HSE06 hybrid DFT run on ordered WS1.5Se0.5, two-dimensional structure, +1.5% biaxial strain in its plane finished: calculated smallest direct gap = 2.233 eV